First-principles data

Crystal, Space group, Functional, Effective mass of electrons [m_0]
α-AgAlO2, -, r2SCAN meta-GGA, 0.54
Sr4Ca3MnO8, "R-3m, No. 166", r2SCAN+U, 0.66
AgSb(SO4)2, "R-3, No. 148", r2SCAN meta-GGA, 0.69
Sr3GeSe4, Pmn21, r2SCAN+rVV10, 0.37
La2CoPtO6, "P21/c, No. 14", r2SCAN+U, 2.50
SrSnOTe, "Pnma, No. 62", r2SCAN+rVV10, 0.57
Rb3La2BiSe6, "C2/m, No. 12", r2SCAN+rVV10, 0.95
InSiS3, "C2/m, No. 12", r2SCAN+rVV10, 0.48
ScNbPd2Sn2, Pmn21, r2SCAN meta-GGA, 0.90
Rb2YNpSe4, "P2/m, No. 10", r2SCAN+rVV10, 0.50
Sr3WN4, "C2/c, No. 15", r2SCAN meta-GGA, 0.92
CoRe2O8·4H2O, "P-1, No. 2", r2SCAN+U+rVV10, 5.90
RuBr4, "Cmmm, No. 65", r2SCAN+rVV10, 5.80
CsSrVI6, "C2, No. 5", r2SCAN+U+rVV10, 8.50
AuNbF10, "P-1, No. 2", r2SCAN+rVV10, 9.60
C8H4Cu2IN5, C2/c, r2SCAN+rVV10, 10.00